DFT results

## TiBr4 adsorbed on Al-terminated γ-TiAl(110) precovered with 3.7 CH3CH(CH2)CH3 per nm², 1.37 nm² cell
rev-vdW-DF2 results
remark: the surface itself rearranges; the program warned about an electronic state; an adsorbed state may be short-lived; may include a further rebuilding of the surface
longest Ti-Br bond length within the adsorbate: 2.35 Å

## gas-phase dissociative electron attachment e⁻ + La(NH2)(OEt)2 → La(NH2)(OEt)⁻ + OEt
B2GP-PLYP-D3(BJ)//ωB97X-D3(BJ) results
remark: not checked against measurements; a structure keeps a stray imaginary mode
thermochemical threshold energy at 0 K: 4.06 eV

## near-interface V_O, SiO2 on Si-strained Si0.75Ge0.25(110), 0.1 Å into the Si0.75Ge0.25 from interface 1, total charge 0, reaction: Si-Si + H2O → Si-OH + H-Si
r2SCAN + transition-state theory with a kT/h prefactor results
remark: one path at one site in one model; an end point may not be fully relaxed; not checked against measurements
log10 of the zero-point-corrected forward rate per second (at 125 °C): -4.6
log10 of the zero-point-corrected forward rate per second (at 400 °C): 2.8
log10 of the zero-point-corrected reverse rate per second (at 125 °C): -11.9
log10 of the zero-point-corrected reverse rate per second (at 400 °C): -1.6

## amorphous Ga2O3, Ga atom (bonded to 4 O; 3.26 Å from the defect) at an O vacancy holding two H (charge +2; as one H on metal and a hydroxyl; the missing O was bonded to 3 Ga; nearest metals Ga at 1.8 Å, Ga at 1.8 Å, Ga at 2.3 Å, Ga at 2.9 Å and Ga at 3.3 Å)
DFT (r2SCAN) results
remark: such values missed their lab check; a learned potential made the glass
quadrupole coupling C_Q of ⁷¹Ga: 14.6 MHz
field-gradient asymmetry η: 0.55

## amorphous oxide of In and Ga in the atomic ratio 1:2, Ga atom (bonded to 4 O; 3.88 Å from the defect) (the higher in shift of 2 such) at an O vacancy holding two H (charge +2; as one H on metal and a hydroxyl; the missing O was bonded to 3 Ga; nearest metals Ga at 2.0 Å, Ga at 2.1 Å, Ga at 2.3 Å, Ga at 2.8 Å and Ga at 3.1 Å)
DFT (r2SCAN) results
remark: not checked against measurements; a learned potential made the glass; without the cell's charged background, about 0.2 eV higher per unit of positive charge; with the core hole its sign may differ
initial-state Ga 1s binding-energy shift (relative to its element's mean in the defect-free film): 0.33 eV
initial-state Ga 1s binding-energy shift (relative to the same atom without the defect): 0.02 eV

## H interstitial in an amorphous Sn-Zn mixed oxide (Sn:Zn = 1:1 by moles of metal), S4 (155-atom structural model)
r2SCAN + transition-state theory results
remark: a learned potential made the glass; the activation energy is too high, to judge by measurements on In-Ga-Zn oxides
log10 of the defect's diffusivity in cm²/s (charge +1, at 100 °C): -16.8
log10 of the defect's diffusivity in cm²/s (charge +1, at 200 °C): -13.7
log10 of the defect's diffusivity in cm²/s (charge +1, at 300 °C): -11.7
log10 of the defect's diffusivity in cm²/s (charge +1, at 400 °C): -10.3

## ZrO2(-111) (monoclinic, hydroxylated, bridging OH at 4.5 nm⁻²), Cl atom (in Cl3Ti; bonded to Ti) of the adsorbed product of the step O-H* + TiCl4 → O-TiCl3* + HCl, coverage 0.75 × 10¹⁴ cm⁻²
PBEsol ΔSCF on r2SCAN+rVV10 geometries results
remark: its lab check passed, but had no case like this; the product may have lower forms
core-level Cl 2p3/2 binding energy (from the vacuum level of the adsorbate-free surface, calibrated to one measured line): 202.80 eV

## cubic BN, H_i center, net spin moment: 1 μB for charge 0, 0 μB for charge -1, metastable defect configuration for charge -1
HISS results
remark: this method missed its lab check
transition level above valence band (0/-1): 5.70 eV
transition level below conduction band (0/-1): 0.95 eV

## monoclinic HfO2 (P21/c), (Al_Hf + Cu_i) complex, charge +1, spin 1/2, about C1 symmetry, nucleus: Hf with 7 O at 2.07 to 2.22 Å and 1 Cu at 2.69 Å, 2.69 Å from the atom with the most spin
hybrid DFT (HSE06) results
net spin on the atom (in its Voronoi cell): -0.005 electrons
net d spin on the atom (in its PAW sphere): -0.004 electrons

## N2 on Rh(111) in the presence of preadsorbed EtCp (1.9 ligands/nm²), cell cross-section 1.57 nm^2
rev-vdW-DF2 results
remark: this method missed its lab check on clean surfaces
adsorption energy (negative if bound): -0.64 eV

## AlN(10-10), with one NH2 on each top Al and one H on each top N, band of the antisymmetric N-H stretch of weakly hydrogen-bonded NH2 bonded to Al (2 modes per cell) at the reacting site after the step N-H* + N-Hf(NH2)3* → (N)2Hf(NH2)2* + NH3 (earlier: HfCl4 binds at N-H and loses Cl as HCl, then NH3 replaces the grafted group's Cl with NH2, releasing HCl (three times)), 0.9 nm² cell
r2SCAN+rVV10 results
remark: the product may have lower forms
mean length of the stretching bonds: 1.012 Å
Cartesian force constant between the bond's two atoms (along the bond): 41.6 eV/Å²
hydrogen-bond length from H to N: 2.43 Å

## rhombohedral perovskite LaAlO3, Y_La center
DFT (r2SCAN) results
Bader charge of the Y atom (defect charge 0): 2.26 e